Calculated properties

Task: estimate the DFT-PBEsol result for Li₃NbS₂Se₂ in Cmm2, orthorhombic ((100) plane strained biaxially by -0.8%) (remark: doubtful).
Answer: conduction-band effective mass 1.68 m_e

Q: What does rSCAN give for SrFeHgGa₂ in P4/mmm, tetragonal (remark: not the ground state; doubtful: it includes the strain energy of another functional's geometry)?
A: The ΔEf is -0.16 eV/atom.